DFT results

Formula	System	Theory	¹¹B isotropic HFCC [MHz]	A_dip(¹¹B) (A∥ = A_iso + 2A_dip) [MHz]	e²qQ/h for ¹¹B [MHz]	Voronoi atomic spin population ρ [electrons]
hexagonal boron nitride	Mg substituting for B (Mg_B), at the measured lattice, charge 0, spin 1/2, about C1 symmetry, nucleus: B with 3 N at 1.42 to 1.45 Å, 1.42 Å from the atom with the most spin	PBEsol on HSE06 geometries	-7.97	3.47	3.41	0.007